Task: estimate the rVV10 result for PdTe4 (P-1, no. 2).
Answer: density of states within about 0.4 eV of the Fermi level 0.556 states/eV per atom

Q: What does GGA-PBEsol give for a (100) film of Ta4W (about 7 Å thick ({210} on the underlying cubic axes), with Mo for the outermost Ta)?
A: The work function is 4.19 eV.